{"formula": "wurtzite GaN", "sg": "P63mc", "case": "complex formed by a cadmium-for-gallium substitution and an indium-for-gallium substitution, Q = +1, S = 1, ~C1", "xc": "PBEsol on HSE06 geometries", "net unpaired spin on all cadmium atoms combined [electrons]": 0.06, "net unpaired spin on all gallium atoms combined [electrons]": 0.01, "net unpaired spin on all indium atoms combined [electrons]": 0.00, "net unpaired spin on all nitrogen atoms combined [electrons]": 1.92}
{"formula": "zinc-blende SiGe", "sg": "F-43m", "case": "Cd on Si's site, an ordered alloy, charge -1, spin 1/2, about Cs symmetry", "xc": "hybrid DFT (HSE06)", "remark": "sensitive to the k-mesh", "net unpaired spin on all cadmium atoms combined [electrons]": 0.11, "net unpaired spin on all germanium atoms combined [electrons]": 0.63, "net unpaired spin on all silicon atoms combined [electrons]": 0.27}